## α-quartz O₂Si (space group #154), Li–N complex (Liᵢ–N_O), net spin moment: 1 μB for charge -1, 0 μB for charge -2, metastable defect configuration for charge -1
DFT-r2SCAN results
remark: one charge is never the lowest (negative U); the pair isn't bound at some charges; one vibration describes it poorly; from an extrapolated curve; such barriers missed their lab check, and real ones can be far lower
Marcus capture barrier (electron capture at charge -1): 0.54 eV
Marcus capture barrier (hole capture at charge -2): 0.65 eV